{"compound": "yttrium zirconium boride YZr2B6", "space_group": "P6/mmm", "method": "r2SCAN", "formation energy [eV/atom]": -0.91}